| Formula | Symmetry | System | Method | Remark | E_surf [J m-2] |
|---|---|---|---|---|---|
| tetragonal Al₂SeSi | I-42d | (110) facet, 4.0 Å film | DFT-PBEsol | - | 0.62 |
| orthorhombic SiTi | Cmmm | (010) facet, 8.3 Å film | DFT-PBEsol | - | 1.39 |
| orthorhombic BaMg₂S₃ | Immm | (010) facet, 12.9 Å film | MACE-MPA-0 (machine-learned potential) | - | 0.41 |
| rhombohedral Mo₃Sb₂V₃ | R32 | (10-10) facet, 4.1 Å film | PET-OMAD-S (machine-learned potential) | - | 1.89 |
| tetragonal Ni₂RhZn₃ | P4/mmm | (101) facet, 8.3 Å film | DFT-PBEsol | - | 2.26 |
| rutile VO2 | P42/mnm | (101) surface, 4.8 Å film | WC | doubtful: it includes the strain energy of another functional's geometry | 1.01 |
| trigonal BGaP₂ | P3m1 | (11-20) facet, 5.2 Å film | PET-OMat-S+D3(BJ) (machine-learned potential) | - | 0.91 |
| monoclinic N₆TaTi₅ | C2/m | (010) facet, 9.0 Å film | r²SCAN+D3(BJ)-ATM+SOC | doubtful: it includes the strain energy of another functional's geometry | 2.99 |
| tetragonal MnZr₄ | I4/m | (110) facet, 11.0 Å film | DFT-r2SCAN | - | 1.51 |
| tetragonal Ba₄BiOSb | I4mm | (100) facet, 10.4 Å film | DFT-PBEsol | - | 0.54 |
| tetragonal Al₂NbTa₂ | P4/mbm | (100) facet, 13.9 Å film | PET-MAD-S 1.6 (machine-learned potential) | - | 2.84 |
| orthorhombic NbPSc | Pnma | (001) facet, 12.3 Å film | DFT-PBEsol | - | 2.05 |